Calculated properties

## W$_{2}$O$_{5}$ (tungsten(V) oxide) (Cmmm, no. 65)
r²SCAN+U results
Bader partial charge averaged over W sites: 2.90 e
Bader partial charge averaged over O sites: -1.16 e

## CuPtSe$_{3}$ (C2/m, no. 12)
DFT (r2SCAN) results
Bader partial charge averaged over Cu sites: 0.46 e
Bader partial charge averaged over Pt sites: 0.17 e
Bader partial charge averaged over Se sites: -0.21 e